According to PBEsol on rescaled r2SCAN geometries (VASP), N substituting for Ge at an extrinsic stacking fault (ESF) on (111) in cubic Ge [Fd3̄m] (defect charge 0, associated charge carrier included, high-doping limit) (remark: not checked against measurements) has a segregation energy at the site closest to the fault plane (negative = bound) of -0.027 eV and a minimum segregation energy among sites near the fault, negative if attractive of -0.050 eV.

At the HSE06 on r2SCAN geometries level, interstitial Cu at the I2 stacking fault on (0001) in InN [P63mc] (charge +1) (remark: not checked against measurements) shows a minimum segregation energy over sites in the planar fault, for the side of the polar fault on which the defect has the lower energy, negative if bound to the fault of -0.160 eV.

According to rev-vdW-DF2, Mo in place of one Si atom in the top plane of the Si-terminated MnP-type RhSi(011) surface (axes chosen so that b < a < c) (remark: this method missed its lab check on pure metals; magnetic, but relaxed without spin; reference state: a whole plane shifted sideways, so it may depend on the slab's size) has a segregation energy E_seg with respect to the same type of site at a depth of 4.2 Å (negative if this site is favoured) of -0.01 eV.

At the r²SCAN level, O on N's site at the prismatic stacking fault on (11-20) in GaN [P63mc] (with a shift of 1/2[1-101], charge +1) (remark: not checked against measurements) shows a segregation energy at the site closest to the fault plane (negative = bound) of -0.319 eV.